DFT results

| crystal | symmetry | case | expt. | functional | result |
|---|---|---|---|---|---|
| Ba₃O₂P₂Se₆ | P3̄m1 | (0001) biaxial strain, ε_∥ = +1.5%, ε_⊥ = 0 | - | PBEsol+D3(BJ) | calculated smallest direct gap 1.176 eV |
| AsAu₂O₈PSr₂ | Amm2 | - | - | M11-L | calculated smallest direct gap 2.844 eV |
| Br₂PtSe₆ | P1̄ | - | - | optB88-vdW | calculated smallest direct gap 0.915 eV |
| Mg₃STe₂ | Imm2 | - | - | HSE06 | calculated smallest direct gap 2.941 eV; m_h* (harmonic average over directions) 0.661 m0 |
| Bi₂SSb₂Te₅ | R3m | - | - | HSE06 | calculated smallest direct gap 0.679 eV; m_h* (harmonic average over directions) 0.316 m0 |
| BaO₆PbZr₂ | Imm2 | - | - | rSCAN | calculated smallest direct gap 4.052 eV |
| TiSiO4 | I-4 | - | - | GW (G0W0@HSE06) | calculated smallest direct gap 7.709 eV |
| HfPtSe₆Sn | R3 | at a pressure of 1.5 GPa | - | PBEsol | calculated smallest direct gap 0.964 eV |
| AuC₄K₃N₄ | R3c | - | - | r2SCAN0 | calculated smallest direct gap 6.734 eV |
| F₄La₂S₂Sr | I4/mmm | (001) biaxial strain, ε_∥ = +1%, ε_⊥ = 0 | - | GW (G0W0@HSE06) | calculated smallest direct gap 3.706 eV |
| CsLi2BiBr6 | R-3 | - | - | HSE06 | calculated smallest direct gap 4.307 eV |
| BaCu₂HfSe₄ | I222 | - | - | SCAN | calculated smallest direct gap 1.636 eV |
| MgAsO3 | R-3 | - | - | HSE06 | calculated smallest direct gap 3.528 eV |
| chalcopyrite cadmium germanium phosphide | I4̄2d | - | band gap = 1.8 eV | LDA | calculated smallest direct gap 0.923 eV |
| Bi₂S₆SbSc | P1 | ε = +2.4% along [001], all other strain components zero | - | HSE06 | calculated smallest direct gap 2.547 eV |
| MgZn5Se6 | P3m1 | on the lattice of MgZn5S6 | - | evGW@r2SCAN | calculated smallest direct gap 3.835 eV |